First-principles data

DD-r2SCAN predicts that the complex formed by Mn on the Ga site and interstitial H in GaN (net spin 4 μB at charge +1 and 5 μB at charge 0) has a mass-weighted displacement ΔQ between charge states +1 and 0 of 1.69 amu^½ Å and a largest atom displacement on changing charge state, +1/0 of 0.18 Å.